ordered Ba₀.₅Sr₀.₅TiO₃ in I4mm; r2SCAN; formation enthalpy -3.47 eV per atom